Computed values

We ran DFT-r2SCAN on As-site Si (Si_As) in orthorhombic HfRhAs (#62) (substituted fraction x = 1/8) and found that its substitutional energy is -0.35 eV.

When Rh-site Ru (Ru_Rh) (5-fold site) in hexagonal HfRh6Si4 (#187) (substituted fraction x = 1/18) is calculated with MACE-MPA-0 (machine-learned potential), the substitutional energy is 0.60 eV.

When Cd-site Bi (Bi_Cd) (site 1 of 2) in monoclinic CdZnS2 (#8) (substituted fraction x = 1/8) is calculated with DFT-PBEsol, the substitutional energy is 2.31 eV.

When Te-site W (W_Te) in beta-TeO3 (substituted fraction x = 1/8) is calculated with SG4, the substitutional energy is -4.68 eV.

We ran DFT-PBEsol on Ga substituting for Pt in L12 MnPt3 (Pm-3m) (1 in 24) and found that its substitutional energy is -0.94 eV.

We ran DFT-r2SCAN on Co-site Ir (Ir_Co) in tetragonal MgCoGe (#129) (substituted fraction x = 1/8) and found that its substitutional energy is -0.69 eV.

We ran DFT-PBEsol on Pd-site Pt (Pt_Pd) (site 2 of 4) in tetragonal WPd9Zn2 (#123) (substituted fraction x = 1/36) and found that its substitutional energy is -0.05 eV.

When Br-site I (I_Br) (site 2 of 2) in monoclinic CaH2PbO2Br2 (#8) (substituted fraction x = 1/8) is calculated with DFT-PBEsol, the substitutional energy is 0.54 eV.

When Cd substituting for Ga (site 1 of 3) in Ca2IrPd3Ga4 (C222) (1 in 12) is calculated with DFT-r2SCAN, the substitutional energy is 0.60 eV.

When Sn-site In (In_Sn) (next to 4 S and 2 Se) in triclinic Nb2Sn3S6Se4 (#1) (substituted fraction x = 1/6) is calculated with HSE06+D3(BJ) (remark: doubtful: it includes the strain energy of another functional's geometry), the substitutional energy is -0.01 eV.

We ran DFT-r2SCAN on Si substituting for Co (next to 3 B) in Co23B6 (Fm-3m) (1 in 23) and found that its substitutional energy is 0.02 eV.

We ran MACE-MPA-0 (machine-learned potential) on Pb substituting for Al in Zr5AlSn3 (P63/mcm) (1 in 4) and found that its substitutional energy is 1.26 eV.